Calculated properties

hybrid DFT (HSE06) gives a native oxygen interstitial in monoclinic HfZrO₄ in Pc (polar orthorhombic phase, Hf and Zr in alternate (001) planes, charge -1, spin 1/2, about C1 symmetry, nucleus: Zr with 8 O at 2.07 to 2.51 Å, 2.11 Å from the atom with the most spin) (remark: this charge is never the stable one; the isotropic part is numerically unsure by about 3 MHz; the isotropic part lacks core polarization) an isotropic ⁹¹Zr hyperfine coupling a of 15.0 MHz.
PBEsol on HSE06 geometries predicts that carbon incorporated on the oxygen sublattice in monoclinic ZrO₂ (charge +3, spin 1/2, on the O site with 3 Zr at a mean 2.09 Å, about C1 symmetry, nucleus: Zr with 6 O at 2.06 to 2.21 Å and 1 C at 2.33 Å, 2.33 Å from the atom with the most spin) (remark: the isotropic part is numerically unsure by about 3 MHz; the isotropic part lacks core polarization) has an isotropic ⁹¹Zr hyperfine coupling a of 4.62 MHz.